Simulation summary

Task: estimate the DFT-HSE06 result for F6LiP (R-3, No. 148).
Answer: clamped-ion dielectric permittivity ε(∞) 1.86, n 1.36, Δn 0.000, electronic zero-frequency reflectivity R(0) 0.024 and α_e 4.55 Å³ per formula unit

Task: estimate the DFT-HSE06 result for AgCrS2Se2Sn (Imm2, No. 44).
Answer: clamped-ion dielectric permittivity ε(∞) 8.63, n 2.94, Δn 0.058, electronic zero-frequency reflectivity R(0) 0.242 and α_e 26.7 Å³ per formula unit

Q: What does r2SCAN and HSE06 give for Ba2GdNbO6 (I4/m, No. 87)?
A: The clamped-ion dielectric permittivity ε(∞) is 4.27, the lattice contribution to the permittivity ε_latt is 42.0, the n is 2.07, the Δn is 0.016, the electronic zero-frequency reflectivity R(0) is 0.121 and the α_e is 19.1 Å³ per formula unit.

Q: What does DFT-HSE06 give for Al2Se4Zn (Fd-3m, No. 227)?
A: The clamped-ion dielectric permittivity ε(∞) is 6.91, the n is 2.63, the Δn is 0.000, the electronic zero-frequency reflectivity R(0) is 0.201 and the α_e is 23.5 Å³ per formula unit.